First-principles data

PET-OMat-S (machine-learned potential) run on Ni2Pd2Co3Mn [P-4m2] finished: shear modulus (VRH average) = 69.20 GPa, VRH-averaged elastic modulus E = 181.2 GPa, elastic stiffness coefficient c11 = 208.4 GPa, elastic stiffness coefficient c12 = 137.4 GPa, elastic stiffness coefficient c13 = 131.4 GPa, elastic stiffness coefficient c33 = 208.1 GPa
EAM (force field) run on Co3AlCu2 [Amm2] finished: shear modulus (VRH average) = 39.38 GPa, VRH-averaged elastic modulus E = 104.6 GPa, ν_VRH = 0.328, polycrystalline P-wave velocity = 4.527 km s⁻¹, transverse sound velocity v_t of the polycrystalline aggregate = 2.290 km s⁻¹, Debye characteristic temperature from elastic data = 332.1 K
SevenNet-0 (machine-learned potential) run on Ba4Au4AsPBi2 [P-6m2] finished: shear modulus (VRH average) = 10.40 GPa, VRH-averaged elastic modulus E = 28.72 GPa, ν_VRH = 0.381, polycrystalline P-wave velocity = 2.552 km s⁻¹, transverse sound velocity v_t of the polycrystalline aggregate = 1.119 km s⁻¹, Debye characteristic temperature from elastic data = 119.7 K
SevenNet-l3i5 (machine-learned potential) run on Ga2CuPt4La [C2/m] finished: shear modulus (VRH average) = 16.51 GPa, VRH-averaged elastic modulus E = 47.61 GPa, ν_VRH = 0.442, polycrystalline P-wave velocity = 3.452 km s⁻¹, transverse sound velocity v_t of the polycrystalline aggregate = 1.116 km s⁻¹, Debye characteristic temperature from elastic data = 145.5 K
MACE-MPA-0 (machine-learned potential) run on Ga2La4O [I4/mmm] finished: shear modulus (VRH average) = 26.12 GPa, VRH-averaged elastic modulus E = 68.87 GPa, elastic stiffness coefficient c11 = 109.2 GPa, elastic stiffness coefficient c12 = 39.59 GPa, elastic stiffness coefficient c13 = 42.96 GPa, elastic stiffness coefficient c33 = 98.73 GPa
LDA run on K2Se5 [C2/m] finished: shear modulus (VRH average) = 13.65 GPa, VRH-averaged elastic modulus E = 35.59 GPa, ν_VRH = 0.304, polycrystalline P-wave velocity = 3.387 km s⁻¹, transverse sound velocity v_t of the polycrystalline aggregate = 1.799 km s⁻¹, Debye characteristic temperature from elastic data = 200.5 K
PET-MAD-S 1.6 (machine-learned potential) run on LaZrAgN [Cmcm] finished: shear modulus (VRH average) = 43.59 GPa, VRH-averaged elastic modulus E = 110.9 GPa, ν_VRH = 0.272, polycrystalline P-wave velocity = 4.340 km s⁻¹, transverse sound velocity v_t of the polycrystalline aggregate = 2.430 km s⁻¹, Debye characteristic temperature from elastic data = 297.7 K
PET-OMat-S (machine-learned potential) run on Ni3Pd3Ge2Si2 [Cm] finished: shear modulus (VRH average) = 28.00 GPa, VRH-averaged elastic modulus E = 78.44 GPa, ν_VRH = 0.401, polycrystalline P-wave velocity = 4.590 km s⁻¹, transverse sound velocity v_t of the polycrystalline aggregate = 1.869 km s⁻¹, Debye characteristic temperature from elastic data = 258.7 K
SevenNet-l3i5 (machine-learned potential) run on Pt3FeY2Si4 [P-4m2] finished: shear modulus (VRH average) = 41.49 GPa, VRH-averaged elastic modulus E = 114.2 GPa, elastic stiffness coefficient c11 = 200.3 GPa, elastic stiffness coefficient c12 = 108.5 GPa, elastic stiffness coefficient c13 = 140.7 GPa, elastic stiffness coefficient c33 = 215.5 GPa
MACE-MPA-0+D3(BJ) (machine-learned potential) run on LiH2OCl [Pmma] finished: shear modulus (VRH average) = 15.78 GPa, VRH-averaged elastic modulus E = 40.52 GPa, ν_VRH = 0.284, polycrystalline P-wave velocity = 5.489 km s⁻¹, transverse sound velocity v_t of the polycrystalline aggregate = 3.015 km s⁻¹, Debye characteristic temperature from elastic data = 442.6 K
SevenNet-l3i5 (machine-learned potential) run on Mn2WMgB4 [Pmmm] finished: shear modulus (VRH average) = 90.98 GPa, VRH-averaged elastic modulus E = 234.4 GPa, ν_VRH = 0.288, polycrystalline P-wave velocity = 6.294 km s⁻¹, transverse sound velocity v_t of the polycrystalline aggregate = 3.433 km s⁻¹, Debye characteristic temperature from elastic data = 534.3 K
LDA run on AlNaAsH [P63mc] finished: shear modulus (VRH average) = 27.51 GPa, VRH-averaged elastic modulus E = 67.15 GPa, elastic stiffness coefficient c11 = 104.6 GPa, elastic stiffness coefficient c12 = 32.20 GPa, elastic stiffness coefficient c13 = 18.70 GPa
SevenNet-0 (machine-learned potential) run on Co6TaMg [P4/mmm] finished: shear modulus (VRH average) = 56.33 GPa, VRH-averaged elastic modulus E = 151.1 GPa, elastic stiffness coefficient c11 = 199.2 GPa, elastic stiffness coefficient c12 = 141.3 GPa, elastic stiffness coefficient c13 = 138.2 GPa, elastic stiffness coefficient c33 = 189.2 GPa
BEEF-vdW run on ZnBr2 [P-3m1] finished: shear modulus (VRH average) = 6.14 GPa, VRH-averaged elastic modulus E = 16.57 GPa, elastic stiffness coefficient c11 = 46.34 GPa, elastic stiffness coefficient c12 = 29.24 GPa, elastic stiffness coefficient c13 = 5.66 GPa
PET-OMat-S (machine-learned potential) run on Sn2Cu3Co3 [Pmmm] finished: shear modulus (VRH average) = 39.72 GPa, VRH-averaged elastic modulus E = 108.2 GPa, ν_VRH = 0.362, polycrystalline P-wave velocity = 4.447 km s⁻¹, transverse sound velocity v_t of the polycrystalline aggregate = 2.070 km s⁻¹, Debye characteristic temperature from elastic data = 291.1 K
MACE-MPA-0 (machine-learned potential) run on RuNiCo6 [Pmm2] finished: shear modulus (VRH average) = 97.66 GPa, VRH-averaged elastic modulus E = 253.9 GPa, ν_VRH = 0.300, polycrystalline P-wave velocity = 6.025 km s⁻¹, transverse sound velocity v_t of the polycrystalline aggregate = 3.221 km s⁻¹, Debye characteristic temperature from elastic data = 477.1 K
MACE-MPA-0 (machine-learned potential) run on Al2Co5Fe [I4/mmm] finished: shear modulus (VRH average) = 93.36 GPa, VRH-averaged elastic modulus E = 240.5 GPa, elastic stiffness coefficient c11 = 352.4 GPa, elastic stiffness coefficient c12 = 61.59 GPa, elastic stiffness coefficient c13 = 155.9 GPa, elastic stiffness coefficient c33 = 249.6 GPa
PBEsol run on Na2CsAsO4 [I-42m] finished: shear modulus (VRH average) = 20.53 GPa, VRH-averaged elastic modulus E = 53.30 GPa, elastic stiffness coefficient c11 = 85.22 GPa, elastic stiffness coefficient c12 = 33.50 GPa, elastic stiffness coefficient c13 = 28.55 GPa
PBEsol run on Cd4BeSTe4 [R3m] finished: shear modulus (VRH average) = 16.47 GPa, VRH-averaged elastic modulus E = 44.19 GPa, elastic stiffness coefficient c11 = 68.70 GPa, elastic stiffness coefficient c12 = 32.93 GPa, elastic stiffness coefficient c13 = 32.31 GPa
r2SCAN run on HgSrBaGe [F-43m] finished: shear modulus (VRH average) = 22.41 GPa, VRH-averaged elastic modulus E = 55.17 GPa, elastic stiffness coefficient c11 = 66.38 GPa, elastic stiffness coefficient c12 = 18.07 GPa, elastic stiffness coefficient c44 = 21.32 GPa, ν_VRH = 0.231
PBEsol run on CaAl2S4 [I4/m] finished: shear modulus (VRH average) = 16.74 GPa, VRH-averaged elastic modulus E = 40.73 GPa, elastic stiffness coefficient c11 = 47.49 GPa, elastic stiffness coefficient c12 = 4.70 GPa, elastic stiffness coefficient c13 = 4.81 GPa
PET-MAD-S 1.6 (machine-learned potential) run on Zn2OS [I-42d] finished: shear modulus (VRH average) = 37.85 GPa, VRH-averaged elastic modulus E = 101.8 GPa, elastic stiffness coefficient c11 = 133.3 GPa, elastic stiffness coefficient c12 = 94.49 GPa, elastic stiffness coefficient c13 = 96.27 GPa, elastic stiffness coefficient c33 = 140.5 GPa
MACE-MPA-0+D3(BJ) (machine-learned potential) run on InNaGeS4 [I-4] finished: shear modulus (VRH average) = 7.09 GPa, VRH-averaged elastic modulus E = 19.35 GPa, elastic stiffness coefficient c11 = 42.31 GPa, elastic stiffness coefficient c12 = 17.00 GPa, elastic stiffness coefficient c13 = 19.33 GPa, elastic stiffness coefficient c33 = 24.81 GPa
SevenNet-l3i5 (machine-learned potential) run on Fe7Mn [Fm-3m] finished: shear modulus (VRH average) = 62.18 GPa, VRH-averaged elastic modulus E = 157.7 GPa, elastic stiffness coefficient c11 = 128.7 GPa, elastic stiffness coefficient c12 = 105.7 GPa, elastic stiffness coefficient c44 = 156.6 GPa, ν_VRH = 0.268